Simulation summary

Sn3Si11C2 [P3m1, no. 156], silicon-site phosphorus (PSi) (site 10 of 11), with 9.09% phosphorus by r2SCAN meta-GGA -> lattice constant a 3.827 Å, unit-cell edge length c 25.06 Å, ⟨d_NN⟩ (dopant site, 4-fold coordination) 2.376 Å, relative change in volume per atom -0.458 %
CaY2Cu [P4/mmm, no. 123] by r2SCAN meta-GGA -> lattice constant a 3.533 Å, unit-cell edge length c 9.353 Å, crystallographic density D_x 4.003 g cm⁻³, avg. NN distance r_NN 3.122 Å, minimum distance between any two atoms 2.985 Å
Ca3Ag2Zn2P4 [P-3m1, no. 164] by r2SCAN meta-GGA -> lattice constant a 4.212 Å, unit-cell edge length c 14.51 Å
Co3Pd4Ni [P-6m2, no. 187], palladium-site silver (AgPd) (site 2 of 2), with 2.78% silver by DFT (PBEsol) -> lattice constant a 2.647 Å, unit-cell edge length c 16.84 Å, ⟨d_NN⟩ (dopant site, 12-fold coordination) 2.689 Å, relative change in volume per atom 0.149 %
L21 ZrCo2Al, aluminum-site lead (PbAl), 1/8 substitution by r2SCAN meta-GGA -> lattice constant a 6.086 Å, ⟨d_NN⟩ (dopant site, 8-fold coordination) 2.715 Å, relative change in volume per atom 2.075 %
Hf2TiZrO8 [I-4] by r2SCAN meta-GGA -> lattice constant a 5.023 Å, unit-cell edge length c 10.42 Å
YPd2Si [Pnma, no. 62] by r2SCAN meta-GGA -> lattice constant a 7.335 Å, b-axis length 6.931 Å, unit-cell edge length c 5.514 Å, crystallographic density D_x 7.814 g cm⁻³, avg. NN distance r_NN 2.600 Å, minimum distance between any two atoms 2.479 Å
SrPdAs [Cmcm] by r2SCAN meta-GGA -> lattice constant a 4.290 Å, b-axis length 7.400 Å, unit-cell edge length c 8.968 Å, crystallographic density D_x 6.275 g cm⁻³, avg. NN distance r_NN 2.758 Å, avg. distance from Sr to its 12 NNs 3.337 Å
PdAl3 [P2_1/m, no. 11], aluminum-site zinc (ZnAl) (3-fold site), 1/36 substitution by DFT (PBEsol) -> lattice constant a 3.228 Å, b-axis length 8.249 Å, unit-cell edge length c 4.942 Å, ⟨d_NN⟩ (dopant site, 3-fold coordination) 2.661 Å, relative change in volume per atom -0.274 %
FeF2 [C2/m, no. 12] by DFT (PBEsol) (remark: not the ground state) -> lattice constant a 15.44 Å, b-axis length 2.823 Å, unit-cell edge length c 5.085 Å, crystallographic density D_x 4.222 g cm⁻³, avg. NN distance r_NN 2.023 Å, conventional unit cell angle β 92.62 degrees [measured: FeF2 (rutile, P42/mnm): density = 4.28 g/cm³]
Rb2TeBr6 [I4/m, no. 87], bromine-site sulfur (SBr) (1-fold site), 1/24 substitution by r2SCAN meta-GGA -> lattice constant a 7.579 Å, unit-cell edge length c 11.05 Å, mean separation between the doped site and its nearest neighbour (NN) 2.281 Å, relative change in volume per atom -1.201 %
Ga4Al4PAs7 [R3], Ge substituting for Al (site 2 of 2), 1 in 8 by r2SCAN meta-GGA -> lattice constant a 9.848 Å, unit-cell edge length c 11.95 Å, ⟨d_NN⟩ (dopant site, 4-fold coordination) 2.553 Å, relative change in volume per atom 0.513 %